We ran r2SCAN+rVV10 on tricarbonyl(trimethylenemethane)ruthenium adsorbed on a full inhibitor layer of HCOOH (bound by HCOOH + OH* → CHO2* + H2O; 4.1 per nm²) on amorphous SiO2 film surface with an areal OH density of 4.1/nm² (surface cell area 1.45 nm²) (remark: one patch of a glass that a learned potential made; the slab has a lower form) and found that its shortest distance from the molecule's H to the surface's Si is 3.02 Å, its Δz of the precursor's Ru from the undisturbed layer's top heavy atom, positive above it is 1.3 Å and its Q_Bader(adsorbate) is 0.02 e.